{"formula": "C4H7BrINS2", "sg": "Cc", "xc": "r2SCAN+rVV10", "bulk modulus divided by modulus of rigidity": 2.40, "longitudinal wave velocity [km s⁻¹]": 2.83, "S-wave velocity V_S [km s⁻¹]": 1.47, "average speed of sound [km s⁻¹]": 1.64, "Debye temperature [K]": 204, "lower limit of lattice thermal conductivity [W/(m K)]": 0.56}
{"formula": "cubic VCrIrSi", "sg": "F-43m", "xc": "r2SCAN", "remark": "metallic, and in good metals electrons carry most of the heat", "bulk modulus divided by modulus of rigidity": 2.44, "longitudinal wave velocity [km s⁻¹]": 6.27, "S-wave velocity V_S [km s⁻¹]": 3.23, "average speed of sound [km s⁻¹]": 3.61, "Debye temperature [K]": 464, "lower limit of lattice thermal conductivity [W/(m K)]": 1.3}
{"formula": "tetragonal Ag2MgGaS4", "sg": "I-4", "xc": "r2SCAN", "remark": "metallic, and in good metals electrons carry most of the heat", "bulk modulus divided by modulus of rigidity": 5.14, "longitudinal wave velocity [km s⁻¹]": 4.40, "S-wave velocity V_S [km s⁻¹]": 1.73, "average speed of sound [km s⁻¹]": 1.96, "Debye temperature [K]": 207, "lower limit of lattice thermal conductivity [W/(m K)]": 0.55}
{"formula": "monoclinic Mn5Si", "sg": "C2/m", "xc": "r2SCAN", "remark": "metallic, and in good metals electrons carry most of the heat", "bulk modulus divided by modulus of rigidity": 1.40, "longitudinal wave velocity [km s⁻¹]": 5.76, "S-wave velocity V_S [km s⁻¹]": 3.48, "average speed of sound [km s⁻¹]": 3.85, "Debye temperature [K]": 493, "lower limit of lattice thermal conductivity [W/(m K)]": 1.3}
{"formula": "V4CrMn5", "sg": "P4/mmm", "xc": "r2SCAN", "remark": "metallic, and in good metals electrons carry most of the heat", "bulk modulus divided by modulus of rigidity": 1.18, "longitudinal wave velocity [km s⁻¹]": 5.48, "S-wave velocity V_S [km s⁻¹]": 3.46, "average speed of sound [km s⁻¹]": 3.81, "Debye temperature [K]": 476, "lower limit of lattice thermal conductivity [W/(m K)]": 1.2}
{"formula": "monoclinic BaPdIn", "sg": "C2/m", "xc": "r2SCAN", "remark": "metallic, and in good metals electrons carry most of the heat", "bulk modulus divided by modulus of rigidity": 2.00, "longitudinal wave velocity [km s⁻¹]": 2.83, "S-wave velocity V_S [km s⁻¹]": 1.55, "average speed of sound [km s⁻¹]": 1.73, "Debye temperature [K]": 167, "lower limit of lattice thermal conductivity [W/(m K)]": 0.35}
{"formula": "Mg3PdAl3Si2", "sg": "P-62m", "xc": "r2SCAN", "remark": "metallic, and in good metals electrons carry most of the heat", "bulk modulus divided by modulus of rigidity": 1.82, "longitudinal wave velocity [km s⁻¹]": 6.74, "S-wave velocity V_S [km s⁻¹]": 3.79, "average speed of sound [km s⁻¹]": 4.22, "Debye temperature [K]": 487, "lower limit of lattice thermal conductivity [W/(m K)]": 1.2}
{"formula": "tetragonal Ni5GaP", "sg": "P4/mmm", "xc": "r2SCAN", "remark": "metallic, and in good metals electrons carry most of the heat", "bulk modulus divided by modulus of rigidity": 2.09, "longitudinal wave velocity [km s⁻¹]": 6.40, "S-wave velocity V_S [km s⁻¹]": 3.46, "average speed of sound [km s⁻¹]": 3.86, "Debye temperature [K]": 513, "lower limit of lattice thermal conductivity [W/(m K)]": 1.5}
{"formula": "orthorhombic Mg5Al2Sb6", "sg": "Pbam", "xc": "r2SCAN+rVV10", "remark": "metallic, and in good metals electrons carry most of the heat", "bulk modulus divided by modulus of rigidity": 4.09, "longitudinal wave velocity [km s⁻¹]": 3.69, "S-wave velocity V_S [km s⁻¹]": 1.59, "average speed of sound [km s⁻¹]": 1.79, "Debye temperature [K]": 181, "lower limit of lattice thermal conductivity [W/(m K)]": 0.44}
{"formula": "CuHgInTe3", "sg": "Cm", "xc": "r2SCAN+rVV10", "bulk modulus divided by modulus of rigidity": 2.66, "longitudinal wave velocity [km s⁻¹]": 3.29, "S-wave velocity V_S [km s⁻¹]": 1.65, "average speed of sound [km s⁻¹]": 1.85, "Debye temperature [K]": 174, "lower limit of lattice thermal conductivity [W/(m K)]": 0.37}
{"formula": "monoclinic FePtSb6", "sg": "C2/m", "xc": "r2SCAN+rVV10", "bulk modulus divided by modulus of rigidity": 1.54, "longitudinal wave velocity [km s⁻¹]": 4.68, "S-wave velocity V_S [km s⁻¹]": 2.76, "average speed of sound [km s⁻¹]": 3.06, "Debye temperature [K]": 315, "lower limit of lattice thermal conductivity [W/(m K)]": 0.68}
{"formula": "MnPdCu4", "sg": "C2/m", "xc": "r2SCAN", "remark": "metallic, and in good metals electrons carry most of the heat", "bulk modulus divided by modulus of rigidity": 2.79, "longitudinal wave velocity [km s⁻¹]": 4.95, "S-wave velocity V_S [km s⁻¹]": 2.44, "average speed of sound [km s⁻¹]": 2.73, "Debye temperature [K]": 350, "lower limit of lattice thermal conductivity [W/(m K)]": 1.0}